Relaxed structures from a DFT study of Ar at the Σ17 (530)[001] symmetric tilt grain boundary in bcc Mo

They can include metastable forms and reference structures, such as a clean host or a free molecule. Learned potentials proposed many of the starting structures, and made any amorphous part.

A periodic cell (1 Ar and 143 Mo atoms), relaxed in r2SCAN with the first 24 atoms held:
144
Lattice="9.4523 0 0 4.7262 9.186 0 0 0 26.3686" pbc="T T T"
Mo 3.284 4.9 0.523
Mo 6.435 4.9 0.523
Mo 9.585 4.9 0.523
Mo 4.811 7.105 0.649
Mo 7.962 7.105 0.649
Mo 11.112 7.105 0.649
Mo 2.116 0.154 1.606
Mo 5.267 0.154 1.606
Mo 8.418 0.154 1.606
Mo 3.649 2.293 1.946
Mo 6.8 2.293 1.946
Mo 9.951 2.293 1.946
Mo 6.012 6.886 24.422
Mo 9.163 6.886 24.422
Mo 12.314 6.886 24.422
Mo 4.479 4.747 24.763
Mo 7.63 4.747 24.763
Mo 10.781 4.747 24.763
Mo 2.448 2.512 25.72
Mo 5.598 2.512 25.72
Mo 8.749 2.512 25.72
Mo 0.921 0.307 25.845
Mo 4.072 0.307 25.845
Mo 7.223 0.307 25.845
Mo 5.038 4.453 2.573
Mo 8.188 4.453 2.571
Mo 11.339 4.454 2.575
Mo 3.469 6.648 3.03
Mo 6.618 6.651 3.031
Mo 9.77 6.651 3.033
Mo 5.134 8.771 3.64
Mo 8.285 8.772 3.641
Mo 11.438 8.771 3.64
Mo 1.976 1.788 4.165
Mo 5.127 1.787 4.163
Mo 8.278 1.791 4.164
Mo 3.52 3.938 4.689
Mo 6.671 3.937 4.685
Mo 9.824 3.937 4.687
Mo 5.09 6.103 5.222
Mo 8.243 6.097 5.214
Mo 11.394 6.103 5.224
Mo 6.679 8.256 5.776
Mo 9.826 8.256 5.78
Mo 12.977 8.256 5.768
Mo 3.523 1.243 6.304
Mo 6.676 1.237 6.301
Mo 9.824 1.238 6.304
Mo 5.085 3.396 6.844
Mo 8.237 3.4 6.847
Mo 1.935 3.404 6.853
Mo 3.504 5.56 7.378
Mo 6.657 5.556 7.364
Mo 9.809 5.561 7.368
Mo 5.093 7.722 7.938
Mo 8.24 7.718 7.918
Mo 11.386 7.721 7.941
Mo 1.934 0.722 8.46
Mo 5.093 0.713 8.464
Mo 8.238 0.702 8.46
Mo 6.64 2.846 8.986
Mo 3.485 2.861 9.009
Mo 9.789 2.862 8.991
Mo 5.047 5.027 9.51
Mo 8.197 5.042 9.504
Mo 11.356 5.045 9.537
Mo 6.669 7.192 10.052
Mo 9.859 7.174 10.089
Mo 12.993 7.175 10.087
Mo 3.581 0.167 10.533
Mo 0.416 0.22 10.572
Mo 6.715 0.195 10.597
Mo 4.986 2.349 11.25
Mo 8.158 2.321 11.188
Mo 1.825 2.362 11.245
Mo 6.454 4.409 11.576
Mo 3.371 4.487 11.62
Mo 9.669 4.478 11.579
Mo 5.118 6.728 12.254
Mo 11.586 6.709 12.423
Mo 13.198 8.889 12.623
Mo 6.908 8.987 12.585
Mo 10.058 8.901 12.653
Ar 8.125 6.508 12.846
Mo 7.821 4.104 13.736
Mo 4.684 4.287 13.725
Mo 10.95 4.281 13.703
Mo 6.242 2.05 13.793
Mo 9.385 2.031 13.841
Mo 3.063 2.082 13.845
Mo 5.806 8.953 14.767
Mo 12.095 8.995 14.806
Mo 8.962 9.059 14.84
Mo 4.281 6.84 15.088
Mo 10.607 6.863 15.187
Mo 7.481 6.848 15.35
Mo 2.876 4.7 15.785
Mo 6.033 4.693 15.814
Mo 9.203 4.685 15.809
Mo 4.438 2.535 16.238
Mo 10.737 2.509 16.238
Mo 7.582 2.499 16.25
Mo 9.071 0.391 16.821
Mo 2.754 0.42 16.854
Mo 5.917 0.408 16.852
Mo 5.925 7.382 17.372
Mo 9.068 7.384 17.39
Mo 12.227 7.382 17.363
Mo 4.378 5.238 17.896
Mo 7.533 5.218 17.938
Mo 10.682 5.232 17.91
Mo 2.8 3.079 18.443
Mo 5.951 3.074 18.45
Mo 9.103 3.068 18.441
Mo 1.208 0.922 18.984
Mo 4.36 0.927 18.988
Mo 7.516 0.92 18.987
Mo 4.356 7.949 19.514
Mo 7.51 7.951 19.518
Mo 10.662 7.952 19.514
Mo 5.936 5.793 20.07
Mo 9.091 5.789 20.074
Mo 12.24 5.79 20.069
Mo 4.357 3.627 20.592
Mo 7.509 3.618 20.6
Mo 10.659 3.624 20.596
Mo 2.77 1.474 21.145
Mo 5.923 1.472 21.149
Mo 9.073 1.474 21.144
Mo 5.919 8.501 21.681
Mo 9.072 8.501 21.682
Mo 12.223 8.498 21.674
Mo 4.372 6.356 22.203
Mo 7.524 6.356 22.202
Mo 10.675 6.356 22.202
Mo 2.8 4.155 22.733
Mo 5.95 4.156 22.735
Mo 9.101 4.155 22.736
Mo 1.134 2.037 23.339
Mo 4.284 2.039 23.339
Mo 7.434 2.035 23.338
Mo 7.424 9.029 23.792
Mo 10.574 9.027 23.794
Mo 13.725 9.028 23.792

A periodic cell (1 Ar and 143 Mo atoms), relaxed in r2SCAN with the first 24 atoms held:
144
Lattice="9.4523 0 0 4.7262 9.186 0 0 0 26.3686" pbc="T T T"
Mo 3.284 4.9 0.523
Mo 6.435 4.9 0.523
Mo 9.585 4.9 0.523
Mo 4.811 7.105 0.649
Mo 7.962 7.105 0.649
Mo 11.112 7.105 0.649
Mo 2.116 0.154 1.606
Mo 5.267 0.154 1.606
Mo 8.418 0.154 1.606
Mo 3.649 2.293 1.946
Mo 6.8 2.293 1.946
Mo 9.951 2.293 1.946
Mo 6.012 6.886 24.422
Mo 9.163 6.886 24.422
Mo 12.314 6.886 24.422
Mo 4.479 4.747 24.763
Mo 7.63 4.747 24.763
Mo 10.781 4.747 24.763
Mo 2.448 2.512 25.72
Mo 5.598 2.512 25.72
Mo 8.749 2.512 25.72
Mo 0.921 0.307 25.845
Mo 4.072 0.307 25.845
Mo 7.223 0.307 25.845
Mo 5.058 4.427 2.575
Mo 8.207 4.425 2.576
Mo 11.36 4.427 2.577
Mo 3.499 6.622 3.032
Mo 6.65 6.623 3.029
Mo 9.801 6.617 3.029
Mo 5.157 8.735 3.633
Mo 8.309 8.732 3.631
Mo 11.461 8.733 3.633
Mo 2.005 1.746 4.166
Mo 8.308 1.75 4.176
Mo 5.16 1.751 4.173
Mo 3.557 3.888 4.693
Mo 6.713 3.888 4.687
Mo 9.863 3.888 4.698
Mo 5.134 6.039 5.222
Mo 8.283 6.038 5.222
Mo 11.435 6.046 5.225
Mo 6.722 8.191 5.771
Mo 9.876 8.186 5.766
Mo 13.026 8.193 5.776
Mo 3.576 1.163 6.289
Mo 6.728 1.166 6.302
Mo 9.878 1.168 6.297
Mo 1.995 3.325 6.856
Mo 5.144 3.326 6.869
Mo 8.302 3.322 6.876
Mo 3.573 5.497 7.384
Mo 6.723 5.479 7.377
Mo 9.872 5.488 7.387
Mo 5.167 7.629 7.908
Mo 8.315 7.616 7.905
Mo 11.472 7.636 7.931
Mo 2.029 0.618 8.439
Mo 5.181 0.601 8.44
Mo 8.327 0.614 8.475
Mo 6.713 2.743 9.002
Mo 9.857 2.744 9.016
Mo 3.589 2.759 8.971
Mo 11.399 4.929 9.491
Mo 5.112 4.971 9.521
Mo 8.263 4.951 9.539
Mo 6.782 7.048 10.099
Mo 9.954 7.082 10.132
Mo 3.662 7.085 10.157
Mo 0.531 0.017 10.517
Mo 8.48 9.149 10.513
Mo 6.842 0.044 10.574
Mo 5.135 2.225 11.165
Mo 8.149 2.209 11.294
Mo 3.362 4.421 11.507
Mo 6.535 4.373 11.558
Mo 9.673 4.388 11.575
Ar 2.127 1.92 11.8
Mo 8.64 6.597 12.583
Mo 11.803 6.651 12.617
Mo 13.406 8.88 12.642
Mo 5.507 6.608 12.692
Mo 7.093 8.662 12.671
Mo 10.21 8.849 12.656
Mo 4.448 4.252 13.683
Mo 7.616 4.3 13.74
Mo 10.751 4.375 13.772
Mo 5.983 2.131 13.971
Mo 9.09 2.161 14.114
Mo 2.763 2.114 14.294
Mo 5.729 9.134 14.745
Mo 12.055 9.126 14.739
Mo 8.898 9.12 14.761
Mo 4.204 6.958 15.142
Mo 10.506 6.972 15.146
Mo 7.361 6.946 15.166
Mo 5.893 4.824 15.753
Mo 9.049 4.84 15.794
Mo 2.761 4.852 15.794
Mo 4.319 2.623 16.288
Mo 7.463 2.622 16.283
Mo 10.623 2.63 16.318
Mo 5.848 0.476 16.831
Mo 8.999 0.471 16.841
Mo 2.692 0.453 16.874
Mo 5.849 7.485 17.36
Mo 9 7.488 17.373
Mo 12.152 7.492 17.37
Mo 4.299 5.33 17.901
Mo 7.442 5.33 17.904
Mo 10.597 5.335 17.909
Mo 5.88 3.161 18.447
Mo 9.025 3.163 18.449
Mo 2.726 3.163 18.451
Mo 1.141 0.995 19.002
Mo 4.298 0.998 18.995
Mo 7.446 0.996 18.997
Mo 4.298 8.018 19.518
Mo 7.449 8.012 19.526
Mo 10.601 8.021 19.514
Mo 5.885 5.86 20.063
Mo 9.035 5.858 20.069
Mo 12.188 5.859 20.067
Mo 4.313 3.685 20.596
Mo 7.46 3.684 20.59
Mo 10.611 3.685 20.6
Mo 2.729 1.524 21.151
Mo 5.878 1.522 21.154
Mo 9.028 1.524 21.153
Mo 5.882 8.545 21.685
Mo 9.033 8.546 21.684
Mo 12.184 8.545 21.682
Mo 4.342 6.394 22.204
Mo 7.493 6.391 22.204
Mo 10.644 6.396 22.204
Mo 2.774 4.19 22.727
Mo 5.923 4.19 22.727
Mo 9.076 4.19 22.729
Mo 1.106 2.064 23.34
Mo 4.255 2.063 23.339
Mo 7.406 2.064 23.334
Mo 7.404 9.05 23.795
Mo 13.705 9.05 23.796
Mo 10.554 9.05 23.796

A periodic cell (1 Ar and 143 Mo atoms), relaxed in r2SCAN with the first 24 atoms held:
144
Lattice="9.4523 0 0 4.7262 9.186 0 0 0 26.3686" pbc="T T T"
Mo 3.284 4.9 0.523
Mo 6.435 4.9 0.523
Mo 9.585 4.9 0.523
Mo 4.811 7.105 0.649
Mo 7.962 7.105 0.649
Mo 11.112 7.105 0.649
Mo 2.116 0.154 1.606
Mo 5.267 0.154 1.606
Mo 8.418 0.154 1.606
Mo 3.649 2.293 1.946
Mo 6.8 2.293 1.946
Mo 9.951 2.293 1.946
Mo 6.012 6.886 24.422
Mo 9.163 6.886 24.422
Mo 12.314 6.886 24.422
Mo 4.479 4.747 24.763
Mo 7.63 4.747 24.763
Mo 10.781 4.747 24.763
Mo 2.448 2.512 25.72
Mo 5.598 2.512 25.72
Mo 8.749 2.512 25.72
Mo 0.921 0.307 25.845
Mo 4.072 0.307 25.845
Mo 7.223 0.307 25.845
Mo 5.035 4.436 2.573
Mo 8.187 4.434 2.575
Mo 11.337 4.436 2.574
Mo 3.464 6.632 3.038
Mo 6.616 6.629 3.032
Mo 9.768 6.632 3.033
Mo 5.125 8.742 3.636
Mo 8.277 8.746 3.637
Mo 11.428 8.746 3.638
Mo 1.965 1.762 4.17
Mo 5.116 1.759 4.172
Mo 8.268 1.755 4.172
Mo 3.51 3.902 4.694
Mo 6.66 3.899 4.691
Mo 9.812 3.901 4.686
Mo 5.072 6.06 5.221
Mo 8.223 6.059 5.22
Mo 11.378 6.061 5.225
Mo 6.651 8.215 5.771
Mo 9.812 8.214 5.778
Mo 12.957 8.214 5.795
Mo 3.504 1.189 6.311
Mo 6.65 1.187 6.315
Mo 9.8 1.189 6.3
Mo 1.912 3.346 6.86
Mo 5.06 3.349 6.861
Mo 8.214 3.335 6.851
Mo 3.479 5.51 7.394
Mo 6.626 5.499 7.37
Mo 9.785 5.495 7.364
Mo 8.218 7.646 7.909
Mo 5.051 7.651 7.932
Mo 11.366 7.66 7.941
Mo 1.905 0.642 8.451
Mo 8.197 0.638 8.51
Mo 5.072 0.656 8.477
Mo 3.457 2.79 9.015
Mo 6.599 2.771 9.014
Mo 9.752 2.782 9.007
Mo 8.163 4.938 9.497
Mo 5.011 4.957 9.539
Mo 11.314 4.972 9.53
Mo 9.786 7.094 9.99
Mo 6.637 7.084 10.063
Mo 12.961 7.121 10.189
Mo 3.51 0.103 10.487
Mo 0.404 0.095 10.551
Mo 6.67 0.134 10.648
Mo 1.771 2.287 11.236
Mo 4.908 2.181 11.321
Mo 8.081 2.244 11.291
Mo 6.458 4.324 11.573
Mo 3.328 4.412 11.576
Mo 9.594 4.393 11.595
Mo 8.096 6.57 12.155
Mo 5.491 6.595 12.626
Ar 10.264 7.808 12.576
Mo 6.941 8.993 12.599
Mo 13.396 8.949 12.691
Mo 12.327 6.483 13.166
Mo 4.617 4.232 13.727
Mo 7.766 4.341 13.719
Mo 10.918 4.266 13.717
Mo 3.018 2.126 13.932
Mo 6.193 2.059 13.914
Mo 9.333 2.156 13.983
Mo 9.073 9.135 14.64
Mo 5.867 9.097 14.786
Mo 12.234 9.119 14.846
Mo 7.521 6.968 15.089
Mo 4.394 6.924 15.245
Mo 10.683 6.924 15.323
Mo 2.892 4.76 15.805
Mo 6.043 4.778 15.769
Mo 9.189 4.786 15.79
Mo 4.454 2.593 16.257
Mo 7.596 2.607 16.252
Mo 10.754 2.59 16.274
Mo 2.847 0.455 16.768
Mo 5.949 0.471 16.82
Mo 9.126 0.461 16.863
Mo 5.984 7.453 17.373
Mo 9.117 7.464 17.358
Mo 12.267 7.45 17.396
Mo 4.414 5.295 17.917
Mo 7.56 5.307 17.895
Mo 10.708 5.288 17.929
Mo 2.829 3.121 18.443
Mo 5.982 3.137 18.434
Mo 9.128 3.136 18.442
Mo 1.242 0.979 18.994
Mo 4.39 0.977 18.975
Mo 7.536 0.98 18.984
Mo 4.392 8.004 19.522
Mo 7.539 8.006 19.496
Mo 10.681 8.004 19.516
Mo 5.963 5.833 20.071
Mo 9.11 5.837 20.066
Mo 12.264 5.834 20.071
Mo 4.378 3.662 20.593
Mo 7.528 3.668 20.593
Mo 10.679 3.665 20.601
Mo 2.79 1.507 21.142
Mo 5.941 1.511 21.142
Mo 9.092 1.51 21.146
Mo 5.937 8.53 21.678
Mo 9.086 8.533 21.678
Mo 12.237 8.534 21.68
Mo 4.388 6.382 22.204
Mo 7.54 6.386 22.2
Mo 10.689 6.385 22.203
Mo 2.809 4.177 22.731
Mo 5.961 4.178 22.731
Mo 9.111 4.179 22.729
Mo 1.14 2.053 23.335
Mo 4.292 2.054 23.336
Mo 7.442 2.054 23.34
Mo 7.427 9.044 23.79
Mo 10.578 9.045 23.79
Mo 13.729 9.043 23.791

A periodic cell (1 Ar and 143 Mo atoms), relaxed in r2SCAN with the first 24 atoms held:
144
Lattice="9.4523 0 0 4.7262 9.186 0 0 0 26.3686" pbc="T T T"
Mo 3.284 4.9 0.523
Mo 6.435 4.9 0.523
Mo 9.585 4.9 0.523
Mo 4.811 7.105 0.649
Mo 7.962 7.105 0.649
Mo 11.112 7.105 0.649
Mo 2.116 0.154 1.606
Mo 5.267 0.154 1.606
Mo 8.418 0.154 1.606
Mo 3.649 2.293 1.946
Mo 6.8 2.293 1.946
Mo 9.951 2.293 1.946
Mo 6.012 6.886 24.422
Mo 9.163 6.886 24.422
Mo 12.314 6.886 24.422
Mo 4.479 4.747 24.763
Mo 7.63 4.747 24.763
Mo 10.781 4.747 24.763
Mo 2.448 2.512 25.72
Mo 5.598 2.512 25.72
Mo 8.749 2.512 25.72
Mo 0.921 0.307 25.845
Mo 4.072 0.307 25.845
Mo 7.223 0.307 25.845
Mo 5.045 4.418 2.573
Mo 8.197 4.416 2.57
Mo 11.348 4.415 2.573
Mo 3.483 6.614 3.034
Mo 6.632 6.615 3.035
Mo 9.784 6.61 3.025
Mo 5.139 8.717 3.627
Mo 8.293 8.721 3.636
Mo 11.44 8.719 3.635
Mo 1.979 1.721 4.172
Mo 5.131 1.73 4.174
Mo 8.282 1.722 4.17
Mo 3.529 3.867 4.687
Mo 6.681 3.861 4.682
Mo 9.83 3.864 4.69
Mo 5.096 6.019 5.222
Mo 8.248 6.019 5.207
Mo 11.4 6.022 5.209
Mo 6.687 8.165 5.787
Mo 9.833 8.163 5.772
Mo 12.979 8.164 5.789
Mo 6.685 1.143 6.307
Mo 9.834 1.132 6.298
Mo 3.533 1.151 6.307
Mo 1.942 3.286 6.834
Mo 8.246 3.276 6.832
Mo 5.091 3.295 6.86
Mo 3.516 5.448 7.381
Mo 6.663 5.439 7.359
Mo 9.815 5.458 7.36
Mo 5.114 7.585 7.92
Mo 8.245 7.597 7.905
Mo 11.424 7.579 7.921
Mo 1.968 0.601 8.464
Mo 5.127 0.552 8.451
Mo 8.27 0.583 8.474
Mo 3.474 2.739 9.026
Mo 6.634 2.716 9.011
Mo 9.793 2.682 8.993
Mo 8.139 4.81 9.444
Mo 11.354 4.847 9.448
Mo 5.035 4.901 9.521
Mo 3.634 7.005 10.146
Mo 6.679 7.029 10.082
Mo 6.821 0.006 10.523
Mo 3.656 0.066 10.488
Mo 5.234 9.171 10.541
Ar 9.754 6.688 10.738
Mo 4.946 2.206 11.263
Mo 8.06 2.111 11.354
Mo 1.762 2.158 11.369
Mo 9.567 4.157 11.577
Mo 6.466 4.34 11.574
Mo 3.268 4.386 11.564
Mo 7.24 8.738 12.626
Mo 13.47 8.802 12.669
Mo 10.352 8.988 12.717
Mo 5.734 6.636 12.757
Mo 12.143 6.624 13.053
Mo 8.961 6.557 13.211
Mo 4.53 4.339 13.697
Mo 7.684 4.342 13.733
Mo 10.852 4.369 13.693
Mo 2.939 2.186 13.985
Mo 6.067 2.195 14.038
Mo 9.233 2.183 14.021
Mo 1.15 0.013 14.712
Mo 4.285 0.035 14.794
Mo 7.441 0.048 14.771
Mo 4.316 7.015 15.198
Mo 7.453 7.019 15.213
Mo 10.612 7.037 15.243
Mo 9.131 4.847 15.805
Mo 2.821 4.857 15.775
Mo 5.97 4.87 15.773
Mo 4.391 2.684 16.292
Mo 7.549 2.685 16.302
Mo 10.701 2.681 16.271
Mo 2.769 0.531 16.843
Mo 9.088 0.53 16.831
Mo 5.933 0.535 16.857
Mo 5.922 7.539 17.384
Mo 9.077 7.531 17.393
Mo 12.232 7.538 17.38
Mo 4.365 5.372 17.918
Mo 7.51 5.375 17.918
Mo 10.669 5.371 17.921
Mo 2.785 3.2 18.447
Mo 5.934 3.205 18.445
Mo 9.089 3.196 18.452
Mo 1.197 1.043 18.995
Mo 4.346 1.039 19
Mo 7.502 1.038 19.002
Mo 4.348 8.056 19.517
Mo 7.494 8.057 19.527
Mo 10.651 8.057 19.533
Mo 5.928 5.883 20.078
Mo 9.079 5.885 20.075
Mo 12.23 5.886 20.074
Mo 4.35 3.711 20.6
Mo 7.501 3.713 20.602
Mo 10.653 3.712 20.602
Mo 2.764 1.549 21.154
Mo 9.067 1.546 21.151
Mo 5.916 1.552 21.154
Mo 5.915 8.569 21.684
Mo 9.065 8.569 21.685
Mo 12.215 8.568 21.686
Mo 4.373 6.414 22.205
Mo 7.524 6.415 22.21
Mo 10.674 6.413 22.21
Mo 2.796 4.205 22.729
Mo 5.946 4.204 22.731
Mo 9.096 4.204 22.728
Mo 1.123 2.075 23.341
Mo 4.274 2.074 23.341
Mo 7.425 2.075 23.341
Mo 7.414 9.061 23.796
Mo 10.565 9.061 23.796
Mo 13.716 9.06 23.795

A periodic cell (1 Ar and 143 Mo atoms), relaxed in r2SCAN with the first 24 atoms held:
144
Lattice="9.4523 0 0 4.7262 9.186 0 0 0 26.3686" pbc="T T T"
Mo 3.284 4.9 0.523
Mo 6.435 4.9 0.523
Mo 9.585 4.9 0.523
Mo 4.811 7.105 0.649
Mo 7.962 7.105 0.649
Mo 11.112 7.105 0.649
Mo 2.116 0.154 1.606
Mo 5.267 0.154 1.606
Mo 8.418 0.154 1.606
Mo 3.649 2.293 1.946
Mo 6.8 2.293 1.946
Mo 9.951 2.293 1.946
Mo 6.012 6.886 24.422
Mo 9.163 6.886 24.422
Mo 12.314 6.886 24.422
Mo 4.479 4.747 24.763
Mo 7.63 4.747 24.763
Mo 10.781 4.747 24.763
Mo 2.448 2.512 25.72
Mo 5.598 2.512 25.72
Mo 8.749 2.512 25.72
Mo 0.921 0.307 25.845
Mo 4.072 0.307 25.845
Mo 7.223 0.307 25.845
Mo 5.057 4.419 2.573
Mo 8.207 4.426 2.581
Mo 11.359 4.429 2.579
Mo 3.496 6.619 3.037
Mo 6.641 6.617 3.035
Mo 9.795 6.62 3.038
Mo 5.155 8.735 3.64
Mo 8.304 8.729 3.636
Mo 11.457 8.729 3.635
Mo 1.998 1.741 4.172
Mo 5.151 1.742 4.178
Mo 8.303 1.742 4.173
Mo 3.554 3.885 4.701
Mo 6.704 3.887 4.7
Mo 9.855 3.876 4.688
Mo 5.13 6.042 5.218
Mo 8.28 6.037 5.235
Mo 11.43 6.04 5.234
Mo 6.712 8.18 5.784
Mo 9.864 8.187 5.785
Mo 13.018 8.182 5.787
Mo 3.568 1.155 6.306
Mo 6.718 1.161 6.308
Mo 9.87 1.163 6.315
Mo 1.982 3.304 6.846
Mo 5.138 3.315 6.866
Mo 8.289 3.306 6.855
Mo 3.563 5.472 7.4
Mo 6.715 5.47 7.403
Mo 9.867 5.459 7.368
Mo 5.157 7.62 7.947
Mo 8.313 7.623 7.943
Mo 11.458 7.637 7.938
Mo 2.005 0.596 8.477
Mo 5.16 0.622 8.474
Mo 8.31 0.607 8.482
Mo 3.549 2.727 9.004
Mo 6.694 2.731 9.024
Mo 9.846 2.733 9.033
Mo 11.454 4.904 9.442
Mo 5.107 4.942 9.523
Mo 8.238 4.867 9.48
Mo 9.919 7.142 10.015
Mo 6.788 7.034 10.166
Mo 3.631 7.052 10.167
Mo 0.512 0.042 10.578
Mo 3.663 0.043 10.579
Mo 6.839 0.081 10.581
Mo 1.845 2.18 11.278
Mo 4.988 2.184 11.301
Mo 8.166 2.244 11.319
Mo 3.42 4.335 11.536
Mo 6.46 4.335 11.583
Ar 9.727 5.061 11.557
Mo 5.521 6.643 12.533
Mo 7.054 8.842 12.677
Mo 10.267 8.779 12.671
Mo 13.356 8.832 12.675
Mo 8.596 6.785 12.902
Mo 12.039 6.591 13.021
Mo 10.805 4.192 13.625
Mo 4.5 4.33 13.721
Mo 7.572 4.305 13.756
Mo 2.898 2.174 13.934
Mo 6.031 2.147 14.005
Mo 9.174 2.127 13.992
Mo 5.77 9.14 14.775
Mo 8.952 9.181 14.771
Mo 12.076 9.182 14.787
Mo 4.226 6.971 15.178
Mo 7.368 7.006 15.172
Mo 10.529 6.971 15.182
Mo 2.745 4.81 15.723
Mo 9.074 4.826 15.736
Mo 5.908 4.832 15.778
Mo 4.338 2.649 16.274
Mo 7.495 2.634 16.294
Mo 10.645 2.637 16.255
Mo 2.715 0.501 16.83
Mo 5.864 0.496 16.846
Mo 9.012 0.493 16.845
Mo 5.858 7.493 17.382
Mo 9.017 7.495 17.366
Mo 12.162 7.484 17.359
Mo 4.309 5.343 17.905
Mo 7.465 5.341 17.892
Mo 10.609 5.334 17.884
Mo 2.735 3.174 18.427
Mo 5.888 3.173 18.436
Mo 9.041 3.172 18.429
Mo 1.153 1.012 18.987
Mo 4.303 1.009 18.99
Mo 7.455 1.005 18.993
Mo 4.309 8.031 19.515
Mo 7.458 8.026 19.509
Mo 10.609 8.025 19.517
Mo 5.89 5.859 20.067
Mo 9.043 5.862 20.062
Mo 12.192 5.864 20.058
Mo 4.316 3.689 20.591
Mo 7.469 3.693 20.588
Mo 10.62 3.692 20.587
Mo 2.736 1.53 21.142
Mo 5.887 1.532 21.145
Mo 9.039 1.532 21.143
Mo 5.89 8.552 21.676
Mo 9.041 8.552 21.679
Mo 12.19 8.55 21.68
Mo 4.35 6.398 22.201
Mo 7.502 6.4 22.203
Mo 10.65 6.397 22.202
Mo 2.778 4.195 22.721
Mo 5.93 4.194 22.725
Mo 9.079 4.194 22.723
Mo 1.109 2.068 23.335
Mo 4.261 2.067 23.337
Mo 7.412 2.067 23.336
Mo 7.406 9.056 23.792
Mo 10.557 9.055 23.79
Mo 13.709 9.053 23.791

A periodic cell (1 Ar and 144 Mo atoms), relaxed in r2SCAN with the first 24 atoms held:
145
Lattice="9.4523 0 0 4.7262 9.186 0 0 0 26.3686" pbc="T T T"
Mo 3.284 4.9 0.523
Mo 6.435 4.9 0.523
Mo 9.585 4.9 0.523
Mo 4.811 7.105 0.649
Mo 7.962 7.105 0.649
Mo 11.112 7.105 0.649
Mo 2.116 0.154 1.606
Mo 5.267 0.154 1.606
Mo 8.418 0.154 1.606
Mo 3.649 2.293 1.946
Mo 6.8 2.293 1.946
Mo 9.951 2.293 1.946
Mo 6.012 6.886 24.422
Mo 9.163 6.886 24.422
Mo 12.314 6.886 24.422
Mo 4.479 4.747 24.763
Mo 7.63 4.747 24.763
Mo 10.781 4.747 24.763
Mo 2.448 2.512 25.72
Mo 5.598 2.512 25.72
Mo 8.749 2.512 25.72
Mo 0.921 0.307 25.845
Mo 4.072 0.307 25.845
Mo 7.223 0.307 25.845
Mo 5.059 4.444 2.563
Mo 8.209 4.444 2.562
Mo 11.361 4.445 2.564
Mo 3.499 6.645 3.016
Mo 6.65 6.643 3.016
Mo 9.801 6.644 3.015
Mo 5.169 8.764 3.623
Mo 8.319 8.763 3.624
Mo 11.47 8.764 3.622
Mo 2.023 1.785 4.149
Mo 5.175 1.783 4.147
Mo 8.325 1.786 4.152
Mo 3.573 3.934 4.668
Mo 6.722 3.932 4.673
Mo 9.874 3.933 4.667
Mo 5.151 6.094 5.197
Mo 8.302 6.087 5.197
Mo 11.451 6.094 5.198
Mo 6.741 8.244 5.743
Mo 9.891 8.246 5.747
Mo 13.041 8.251 5.75
Mo 3.597 1.232 6.272
Mo 6.748 1.229 6.267
Mo 9.896 1.228 6.272
Mo 2.013 3.399 6.818
Mo 5.174 3.401 6.814
Mo 8.322 3.396 6.834
Mo 3.597 5.559 7.347
Mo 6.75 5.561 7.346
Mo 9.899 5.56 7.348
Mo 5.19 7.714 7.896
Mo 8.341 7.705 7.887
Mo 11.496 7.719 7.896
Mo 2.046 0.672 8.407
Mo 5.198 0.684 8.412
Mo 8.352 0.697 8.433
Mo 3.589 2.848 8.934
Mo 6.771 2.851 8.943
Mo 9.901 2.842 8.951
Mo 5.173 5.043 9.479
Mo 8.324 5.039 9.509
Mo 11.468 5.059 9.484
Mo 6.822 7.16 10.066
Mo 9.97 7.172 10.067
Mo 13.145 7.19 10.054
Mo 3.69 0.136 10.52
Mo 0.544 0.169 10.554
Mo 6.847 0.167 10.552
Mo 2.025 2.317 10.996
Mo 5.218 2.32 11.03
Mo 8.296 2.31 11.244
Mo 3.492 4.496 11.519
Mo 9.779 4.455 11.548
Mo 6.64 4.474 11.562
Mo 11.695 6.707 12.331
Mo 5.391 6.69 12.359
Mo 8.571 6.716 12.426
Mo 7.032 8.751 12.643
Mo 10.169 8.866 12.64
Mo 13.326 8.927 12.636
Mo 3.853 1.85 13.036
Mo 4.537 4.423 13.747
Mo 7.773 4.445 13.748
Mo 6.246 2.113 13.782
Mo 10.897 4.741 13.755
Ar 1.691 2.246 13.952
Mo 8.742 2.066 14.237
Mo 5.617 8.902 14.775
Mo 8.817 9 14.813
Mo 11.969 8.977 14.771
Mo 4.132 6.872 15.12
Mo 7.307 6.871 15.182
Mo 10.433 6.867 15.161
Mo 5.913 4.703 15.833
Mo 2.779 4.704 15.924
Mo 9.041 4.726 15.906
Mo 4.303 2.52 16.212
Mo 7.427 2.533 16.35
Mo 10.581 2.545 16.442
Mo 2.657 0.385 16.881
Mo 5.802 0.392 16.854
Mo 8.949 0.373 16.89
Mo 5.808 7.392 17.397
Mo 8.955 7.41 17.42
Mo 12.115 7.403 17.392
Mo 4.287 5.258 17.938
Mo 7.423 5.253 17.95
Mo 10.578 5.278 17.963
Mo 2.707 3.071 18.494
Mo 5.838 3.077 18.471
Mo 9.012 3.078 18.503
Mo 1.119 0.914 19.036
Mo 4.27 0.934 19.006
Mo 7.419 0.924 19.019
Mo 4.277 7.952 19.546
Mo 7.426 7.955 19.542
Mo 10.577 7.965 19.54
Mo 5.867 5.799 20.093
Mo 9.016 5.798 20.098
Mo 12.169 5.802 20.092
Mo 4.298 3.629 20.61
Mo 7.443 3.631 20.629
Mo 10.603 3.631 20.625
Mo 2.715 1.474 21.173
Mo 5.861 1.477 21.171
Mo 9.012 1.475 21.173
Mo 5.871 8.502 21.703
Mo 9.024 8.508 21.695
Mo 12.172 8.506 21.698
Mo 4.332 6.358 22.216
Mo 7.482 6.362 22.216
Mo 10.633 6.362 22.217
Mo 2.768 4.156 22.748
Mo 5.918 4.157 22.742
Mo 9.068 4.155 22.748
Mo 1.102 2.041 23.354
Mo 4.252 2.042 23.351
Mo 7.402 2.039 23.353
Mo 7.401 9.029 23.807
Mo 10.551 9.03 23.806
Mo 13.702 9.028 23.806
